Simulation summary

Q: What does r²SCAN give for tetragonal zirconium(IV) fluoride (ZrF$_{4}$) (I4$_{1}$/amd)?
A: The average net Bader charge per Zr atom is 2.90 e and the average net Bader charge per F atom is -0.73 e.

Task: estimate the r²SCAN+rVV10 result for monoclinic Bi$_{6}$Y$_{5}$Zr (C2/m).
Answer: total DOS at the Fermi energy calculated with SOC 0.30 per eV per atom

Task: estimate the r²SCAN result for Mg2Ni5GeB2 (P4/mbm).
Answer: σ$_{abs}$/V for a small spherical nanoparticle in water at λ = 400–700 nm 21 μm²/μm³ and σ$_{abs}$/V for a small spherical nanoparticle in water at λ = 700–1350 nm 6.2 μm²/μm³

Q: What does r²SCAN give for MgGaCrS4 (Imma)?
A: The antiferromagnetic ordering temperature is 76 K, the mean-field estimate of the ordering temperature is 130 K, the Curie-Weiss temperature θ$_{CW}$ is 38 K, the bandwidth of the spin-wave dispersion is 41 meV, the spin-wave velocity v$_{sw}$ (maximum) is 6.1 km s⁻¹ and the slowest magnon speed is 3.7 km s⁻¹.

Q: What does r²SCAN give for tetragonal La$_{2}$MnP$_{4}$Pd$_{3}$ (P$\bar{4}$m2)?
A: The lanthanum electric field gradient (V$_{zz}$) is 1.20 ×10²¹ V/m², the EFG asymmetry parameter η at the La site is 0.53, the abs(C$_{Q}$) for La is 5.97 MHz, the highest pure quadrupole resonance frequency of lanthanum is 1.24 MHz, the manganese electric field gradient (V$_{zz}$) is 0.67 ×10²¹ V/m² and the EFG asymmetry parameter η at the Mn site is 0.00.

Q: What does r²SCAN give for Hf2SnN (R3m)?
A: The density of electronic states at ε$_{F}$ is 0.33 per eV per atom.

Task: estimate the r²SCAN+rVV10 result for orthorhombic BiHgTe$_{3}$Tl (Cmcm).
Answer: Tl 6s orbital occupancy per atom 1.9, VBM-referenced center of mass of the occupied Tl 6s partial DOS -4.80 eV, Tl 6p orbital occupancy per atom 1.1, Bi 6s orbital occupancy per atom 2.0, VBM-referenced center of mass of the occupied Bi 6s partial DOS -10.65 eV and Bi 6p orbital occupancy per atom 2.6

Task: estimate the r²SCAN result for hexagonal AlAu$_{3}$La (P6$_{3}$/mmc).
Answer: minimum Au–Al interatomic distance 2.60 Å and minimum La–Au interatomic distance 3.26 Å